Simulation summary

We ran vdW-DF-C09 on TiV2Ir (Ama2) (remark: doubtful: it includes the strain energy of another functional's geometry) and found that its formation energy from the elements is -0.54 eV per atom.

When rhombohedral V2Te3 (R-3, rhombohedral) is calculated with HSE06 (remark: not the ground state; doubtful: the cell isn't fully relaxed), the formation energy from the elements is -0.76 eV per atom.

When monoclinic Ti3InN (C2/m, monoclinic) is calculated with PBEsol, the formation energy from the elements is -0.95 eV per atom.

When a two-dimensional crystal of orthorhombic InCrS3 (Cmc21, orthorhombic) (1 layer thick) is calculated with rVV10, the formation energy from the elements is -0.62 eV per atom.

We ran rSCAN on tetragonal Cs2CdGeO4 (I-4, tetragonal) (remark: doubtful: it includes the strain energy of another functional's geometry) and found that its formation energy from the elements is -1.73 eV per atom.

We ran rev-vdW-DF2 on cubic YScIrNi (F-43m, cubic) (remark: doubtful: it includes the strain energy of another functional's geometry) and found that its formation energy from the elements is -0.72 eV per atom.

We ran r2SCAN on monoclinic Cd3Zn2SeTe2S2 (Pm, monoclinic) (remark: doubtful: it includes the strain energy of another functional's geometry) and found that its formation energy from the elements is -0.68 eV per atom.

We ran PET-OMat-S+D3(BJ) (machine-learned potential) on monoclinic LiAg3Cu2P2S8 (C2, monoclinic) and found that its formation energy from the elements is -0.42 eV per atom.

When rhombohedral YTaN2 (R-3m, rhombohedral) is calculated with PET-OMat-S (machine-learned potential), the formation energy from the elements is -1.44 eV per atom.

When Sr3SSe2 (Immm) is calculated with r2SCAN, the formation energy from the elements is -2.40 eV per atom.

When rhombohedral CaCuZnAl (R3m, rhombohedral) is calculated with HSE06 (remark: doubtful: it includes the strain energy of another functional's geometry), the formation energy from the elements is -0.24 eV per atom.

When Cu3AgV4O12 (Im-3) is calculated with PBEsol, the formation energy from the elements is -1.74 eV per atom.

We ran PBEsol on hexagonal Ti4GeC2Bi (P-6m2, hexagonal) and found that its formation energy from the elements is -0.74 eV per atom.

When orthorhombic La2Y2Hf3 (Amm2, orthorhombic) is calculated with r2SCAN, the formation energy from the elements is 0.18 eV per atom.

When tetragonal Sr4SbTe2Cl (I4/mmm, tetragonal) is calculated with PBEsol, the formation energy from the elements is -1.66 eV per atom.

We ran LDA on Zr2TiSi2 (P4/mbm) (remark: doubtful: it includes the strain energy of another functional's geometry) and found that its formation energy from the elements is -0.90 eV per atom.

We ran r2SCAN on triclinic CaZrSiGeO7 (P1, triclinic) and found that its formation energy from the elements is -3.05 eV per atom.

We ran N12 on orthorhombic ZnHg2SSe2 (Cmc21, orthorhombic) and found that its formation energy from the elements is -0.32 eV per atom.

We ran PET-OMAD-S+D3(BJ) (machine-learned potential) on Mg4Se2IBr3 (Cm) and found that its formation energy from the elements is -1.52 eV per atom.

When monoclinic BaSrIn4O8 (Pm, monoclinic) is calculated with LDA (remark: doubtful: it includes the strain energy of another functional's geometry), the formation energy from the elements is -2.22 eV per atom.

When monoclinic Pd2Au2Ag3 (C2/m, monoclinic) is calculated with r²SCAN+SOC, the formation energy from the elements is -0.12 eV per atom.

When Zr2TiVC4 (R3m) is calculated with r2SCAN, the formation energy from the elements is -0.85 eV per atom.

We ran r2SCAN on tetragonal LaSc2Al2 (P4/mbm, tetragonal) and found that its formation energy from the elements is -0.37 eV per atom.

When tetragonal Sc4ZrNi5 (P4/mmm, tetragonal) is calculated with r²SCAN+rVV10, the formation energy from the elements is -0.45 eV per atom.